Task: estimate the r²SCAN result for Ti₂ReRh [No. 221].
Answer: atomic volume 15 Å³ per atom